Computed values

WC run on Al1 Fe2 Nb1 (space group #225), with the lattice vectors of VFe2Al finished: largest on-site spin moment = 0.000 μB
PET-OMat-S (machine-learned potential) run on Al1 Cu1 (space group #123) (remark: doubtful: it relaxed to a cell whose proportions differ from the given one's by over 8%) finished: stiffness matrix element C44 = 37.80 GPa, νH = 0.346, longitudinal wave velocity of the polycrystalline aggregate = 5.372 km s⁻¹, speed of sound (shear waves, polycrystal) = 2.610 km s⁻¹, θD from elastic constants = 368.1 K